Calculated properties

Compound & System & Functional & Remark & Net Rh growth per cycle (200 °C) [atoms/nm²] \\
\hline
thermal ALD of Rh on Rh(111) from Rh(C2H4)2(acac), then chd & doses: 10 Pa for 2 s then 100 Pa for 10 s, with 5 s purges, acac: acetylacetonate, chd: 1,3-cyclohexadiene & a mean-field microkinetic model on rev-vdW-DF2 (worse than guessing on published processes) & this model missed its lab check; the model has no sink for the precursor's carbon, so any that stays limits growth; self-limited growth, with solid C favoured & 0.20 \\